Computed values

[ωB97M-V//ωB97X-D3(BJ)] gaseous Se(CF3)⁺, cation of: (trifluoromethyl)selenium: spin multiplicity of the ground state = 3
[ωB97M-V//ωB97X-D3(BJ)] gaseous BH(CO)⁻, anion of: carbonylhydridoboron: spin multiplicity of the ground state = 2
[ωB97M-V//ωB97X-D3(BJ)] gaseous PdF4⁻, anion of: palladium tetrafluoride: spin multiplicity of the ground state = 2
[ωB97M-V//ωB97X-D3(BJ)] gaseous Hf(OiPr), name: isopropoxohafnium: spin multiplicity of the ground state = 2
[ωB97M-V//ωB97X-D3(BJ)] gaseous RuI2(CO)4, name: tetracarbonyldiiodoruthenium: spin multiplicity of the ground state = 1
[ωB97M-V//PBE0-D3(BJ)] gaseous CoI2 (remark: spin-orbit coupling is treated only roughly): ground-state spin multiplicity = 4
[ωB97M-V//ωB97X-D3(BJ)] gaseous Mo(O2CH)2⁺, cation of: bis(formato)molybdenum: spin multiplicity of the ground state = 4
[ωB97M-V//PBE0-D3(BJ)] gaseous Ru(CO)4: ground-state spin multiplicity = 1
[ωB97M-V//ωB97X-D3(BJ)] gaseous Nb(OEt)⁻, anion of: ethoxoniobium: spin multiplicity of the ground state = 4
[ωB97M-V//ωB97X-D3(BJ)] gaseous HfCpF2⁺, cation of: (cyclopentadienyl)difluorohafnium: spin multiplicity of the ground state = 1
[ωB97M-V//ωB97X-D3(BJ)] gaseous AlMe(NEt2)⁺, cation of: (diethylamido)(methyl)aluminium: spin multiplicity of the ground state = 1
[ωB97M-V//ωB97X-D3(BJ)] gaseous NiOF⁻, anion of: fluorooxonickel: spin multiplicity of the ground state = 3
[ωB97M-V//ωB97X-D3(BJ)] gaseous Ta(NEtMe)2, name: bis(ethylmethylamido)tantalum: spin multiplicity of the ground state = 2
[ωB97M-V//ωB97X-D3(BJ)] gaseous CoOBr2⁺, rearranged, cation of: dibromooxocobalt: spin multiplicity of the ground state = 5
[ωB97M-V//ωB97X-D3(BJ)] gaseous Sb(SH)⁺, cation of: (sulfanyl)antimony: spin multiplicity of the ground state = 2
[ωB97M-V//ωB97X-D3(BJ)] gaseous IrO3, name: iridium trioxide: spin multiplicity of the ground state = 2
[ωB97M-V//PBE0-D3(BJ)] gaseous TiH: ground-state spin multiplicity = 4
[ωB97M-V//PBE0-D3(BJ)] gaseous Pt(iPr-amd)2, iPr-amd: N,N'-diisopropylacetamidinato: ground-state spin multiplicity = 1
[ωB97M-V//ωB97X-D3(BJ)] gaseous CoCl(CO)⁺, cation of: carbonylchlorocobalt: spin multiplicity of the ground state = 4
[ωB97M-V//ωB97X-D3(BJ)] gaseous Ni(NMe2), name: (dimethylamido)nickel: spin multiplicity of the ground state = 2
[ωB97M-V//ωB97X-D3(BJ)] gaseous RuBr(CO)2⁻, anion of: bromodicarbonylruthenium: spin multiplicity of the ground state = 1
[ωB97M-V//ωB97X-D3(BJ)] gaseous Ta(SH)2, name: bis(sulfanyl)tantalum (remark: a ground state's spin is unsure): spin multiplicity of the ground state = 2
[ωB97M-V//ωB97X-D3(BJ)] gaseous IrHCl3⁺, cation of: trichlorohydridoiridium: spin multiplicity of the ground state = 1
[ωB97M-V//ωB97X-D3(BJ)] gaseous Sc(OH), name: hydroxoscandium (remark: spin-contaminated): spin multiplicity of the ground state = 1
[ωB97M-V//ωB97X-D3(BJ)] gaseous Ir(MeCp)2, name: bis(methylcyclopentadienyl)iridium: spin multiplicity of the ground state = 2
[ωB97M-V//PBE0-D3(BJ)] gaseous IrCl2 (remark: spin-orbit coupling is treated only roughly): ground-state spin multiplicity = 4
[ωB97M-V//ωB97X-D3(BJ)] gaseous Fe(CO)⁻, anion of: carbonyliron (remark: spin-contaminated): spin multiplicity of the ground state = 4
[ωB97M-V//ωB97X-D3(BJ)] gaseous RuCp⁺, cation of: (cyclopentadienyl)ruthenium: spin multiplicity of the ground state = 1
[ωB97M-V//ωB97X-D3(BJ)] gaseous TaMe2⁻, anion of: dimethyltantalum (remark: a ground state's spin is unsure): spin multiplicity of the ground state = 3
[ωB97M-V//ωB97X-D3(BJ)] gaseous WBr4⁺, cation of: tungsten tetrabromide: spin multiplicity of the ground state = 2
[ωB97M-V//ωB97X-D3(BJ)] gaseous FeI(CO), name: carbonyliodoiron: spin multiplicity of the ground state = 4
[ωB97M-V//PBE0-D3(BJ)] gaseous Co(CO)4: ground-state spin multiplicity = 2